- H at the symmetric Σ3 (111)[1-10] tilt GB in body-centered cubic Mo, interstitial, 5.82 solute atoms/nm²: LAK + Landauer transport (remark: the same calculation in r2SCAN missed its lab check on pure metals' clean boundaries) additional specific resistance due to the solute 0.122 fΩ m², resistance–area product (RA) 0.927 fΩ m², mean electron reflectance 51.8 %, area-normalised Landauer conductance, G/A 0.5595 ×10¹⁵ S/m²
- Mg at the Σ3(112)[1-10] symmetric tilt GB in fcc Cu, solute in place of Cu, solute density per area 3.19 nm⁻²: r2SCAN + Landauer transport (remark: this method missed its lab check on pure metals' clean boundaries; may not be converged) additional specific resistance due to the solute 0.047 fΩ m², resistance–area product (RA) 0.152 fΩ m², mean electron reflectance 14.6 %, area-normalised Landauer conductance, G/A 0.9625 ×10¹⁵ S/m²
- hcp Ru asymmetric 86° GB (8 -9 1 5)/(4 -3 -1 -15) with interstitial O, MLFF-screened site, rank 58 out of 143 counting from the most stable, areal solute concentration 0.97 atoms/nm²: LAK + Landauer transport (remark: the same calculation in r2SCAN missed its lab check on pure metals' clean boundaries) additional specific resistance due to the solute 0.052 fΩ m², resistance–area product (RA) 0.874 fΩ m², 1 − T̄ for electrons incident from the (8 -9 1 5) grain (T̄ = mean transmission probability) 56.1 %, 1 − T̄ for electrons incident from the (4 -3 -1 -15) grain (T̄ = mean transmission probability) 61.8 %, area-normalised Landauer conductance, G/A 0.6747 ×10¹⁵ S/m²